Within r2SCAN+rVV10, HI adsorbed on the Ir(111)(2×2)-O surface with O in fcc hollows at 1/4 ML (undissociated, 0.98 molecules/nm²) (remark: at best metastable, as a reacted form is lower in r2SCAN+rVV10) is found to have a shortest bond length between an I atom of the adsorbate and an Ir atom of the surface of 2.68 angstrom, a min. d(H···O), H-bond with the adsorbed molecule's I-H as the donor of 2.25 angstrom and a maximum change in I–H bond length upon adsorption of 0.026 angstrom.